Formula; Symmetry; Case; Functional; Remark; Result
HgInI; F-43m; -; DFT-PBEsol; -; volume per atom 37.4 A^3/atom
KHS; I4/m; -; DFT (LDA); -; theoretical electronic band gap 3.15 eV
LiMgRhH6; F-43m; -; DFT-PBEsol; -; "min. optical phonon freq. at Γ (imag. as negative) 179.3 cm-1; mean clamped-ion dielectric constant 5.144; n∞ (orientational average) 2.268; birefringence n∥ − n⊥ relative to the optic axis 0.000"
CrCoGe; P63/mmc; -; DFT-r2SCAN; -; min. optical phonon freq. at Γ (imag. as negative) 36.35 cm-1
TiRhAl2; I4/mmm; external pressure of 4.5 GPa; DFT-r2SCAN; -; "density ρ 5.992 g/cm³; average nearest-neighbor distance 2.644 angstrom; ⟨dNN⟩ (Al site, 12-fold coordination) 2.768 angstrom"
GaNbF6; Fm-3m; -; DFT-HSE06; without LO-TO splitting; top zone-centre optical mode 683 cm-1
BaSrBiTaO6; R3; -; SevenNet-0 (machine-learned potential); -; "transverse wave speed cT in a polycrystalline solid 2.397 km/s; θD from the mean sound velocity 318.8 K"
MgSc2GeO6; P-3m1; biaxial ε∥ = -0.8%, (0001) plane; DFT-HSE06; -; theoretical smallest valence-to-conduction band gap at the same k-point 1.030 eV
Mg2GeSiAs4; I-4; -; DFT-PBEsol; -; theoretical electronic band gap 1.09 eV
Eu2Bi3; Immm; -; DFT-PBEsol; -; net magnetic moment μ 2.73 μB per atom
Fe2CoSi; F-43m; with the lattice vectors of Fe2CoGe; BEEF-vdW; without LO-TO splitting; top zone-centre optical mode 289 cm-1
Ti4Cr4CN3; I4mm; -; MACE-MPA-0 (machine-learned potential); -; "G_VRH 143.7 GPa; E_Hill 356.6 GPa; ω_max(Γ) of the simulation cell 567.2 cm-1; E_mix (ref. TiCrN and TiCrC, both P4/nmm) 9.454 meV atom⁻¹; VRH Poisson's ratio 0.241; vL (polycrystal) 8.413 km/s"
Cd4SSeTe2; I-42m; -; DFT-r2SCAN; -; "density ρ 5.469 g/cm³; average nearest-neighbor distance 2.652 angstrom; cell parameter a 6.295 angstrom; cell length c 12.51 angstrom; ⟨dNN⟩ (Cd site, 4-fold coordination) 2.723 angstrom"
Li5HF4; R-3m; +3% biaxial strain in the (0001) plane; DFT-r2SCAN; -; theoretical smallest valence-to-conduction band gap at the same k-point 6.369 eV
ZrGeO4; I41/amd; biaxial ε∥ = -0.5%, (001) plane; DD-r2SCANH; -; theoretical smallest valence-to-conduction band gap at the same k-point 7.424 eV
Fr4Au4SeS3; Imm2; -; DFT-r2SCAN; -; "mean clamped-ion dielectric constant 4.185; n∞ (orientational average) 2.046"
SbOBr; P4/nmm; -; DFT-HSE06; doubtful: it relaxed to a cell whose proportions differ from the given one's by over 8%; theoretical smallest valence-to-conduction band gap at the same k-point 3.413 eV
Rb2CdF2I2; I4/mmm; -; DFT-HSE06; without LO-TO splitting; top zone-centre optical mode 195 cm-1
WTi3Si3Ge; Pm; -; PET-OMat-S (machine-learned potential); -; bulk modulus B 147 GPa
IrSbP; P21/c; -; PET-OMat-S (machine-learned potential); -; ΔHf -0.57 eV atom⁻¹
rhombohedral perovskite LaGaO3; -; -; HLE16; -; "mean clamped-ion dielectric constant 5.558; n∞ (orientational average) 2.357; birefringence n∥ − n⊥ relative to the optic axis -0.085"
Au2Ga2SSe3; C2; -; optPBE-vdW; doubtful: this method may have relaxed the cell to another structure than the given one; CBM effective mass 0.34 m_0
CoAuBi3; P21/m; -; DFT-r2SCAN; -; density of electronic states g(E) within roughly 0.2 eV on either side of the Fermi level 0.557 states/eV per atom
V4Rh4Ga2BiSb; I-4; with the lattice vectors of Nb4Rh4Ga2BiSb; DFT-HSE06; -; theoretical electronic band gap 1.17 eV